Calculated properties

Within DD-RSH-CAM, Zn on Sb's site in rhombohedral Sb2Te3 (R-3m) is found to have a distance from the Zn atom to its nearest neighbour, Te (charge -1) of 2.68 Å and a displacement of the Zn atom from the lattice site (charge -1) of 0.63 Å.